{"formula": "net deposition reaction TiF4 (g) + 4 SiH4 (g) -> TiSi2 (s) + 2 SiF2 (g) + 8 H2 (g)", "xc": "RPBE//rev-vdW-DF2", "remark": "this method missed its lab check, putting depositions too far uphill", "electronic reaction energy [eV]": 2.35, "reaction free energy with each gas at 1 bar (200 °C) [eV]": -0.70, "reaction free energy with each gas at 1 bar (300 °C) [eV]": -1.27, "reaction free energy with each gas at 1 bar (400 °C) [eV]": -1.85}